Formula; Symmetry; Case; Method; Remark; Result
SrBa; #227; (110) surface plane, 10.1 Å film; PBEsol; -; specific surface energy 0.36 J m⁻²
ScYN2; #160; neutral point defect V_Sc (site 2 of 4), 48-atom cell; r2SCAN+D3(BJ); doubtful: the moment doesn't fit the electron count, so bands are partly filled on this k-mesh; "calculated width of the largest electronic gap close to EF 0.526 eV; calculated HOMO-LUMO gap 0.000 eV"
Al4NiLa2Ge2; #139; (100) surface plane, 4.2 Å film; HSE06; -; density of electronic states g(E) within roughly 0.2 eV on either side of the Fermi level 0.426 states/eV per atom
InLa5Se4; #87; (110) surface plane, 13.7 Å film; HSE06; -; density of electronic states g(E) within roughly 0.2 eV on either side of the Fermi level 0.361 states/eV per atom
Sn5Te7; #164; point defect Br_Te (site 1 of 4), 1 in 21; rev-vdW-DF2; -; density of electronic states g(E) within roughly 0.4 eV on either side of the Fermi level 0.531 states/eV per atom
Ag5Pt3; #166; -; HISS; -; density of electronic states g(E) within roughly 0.4 eV on either side of the Fermi level 0.275 states/eV per atom
PtFe2; #227; point defect Ir_Pt, 1 in 8; PBEsol; doubtful; M_tot per cell 39.48 μ_B
Al3CuAg; #164; (10-10) surface plane, 11.0 Å film; r2SCAN; doubtful; density of electronic states g(E) within roughly 0.2 eV on either side of the Fermi level 0.359 states/eV per atom